First-principles data

At the RPBE//rev-vdW-DF2 level, the CH₃C(CH₂)(O)C(CH)CH₂* + O* → CH₃C(CH)(O)C(CH)CH₂* + OH* step on the (101̄1) surface of Ru shows an activation energy E_a (reference: reactants adsorbed separately) of 1.59 eV.

At the RPBE//rev-vdW-DF2 level, cyclo[CH(O)CH₂CHCHCHCH]* + O* → cyclo[CCH₂CH(O)CHCHCH]* + OH* on Mo(110) shows an activation energy E_a (reference: reactants adsorbed separately) of 1.53 eV.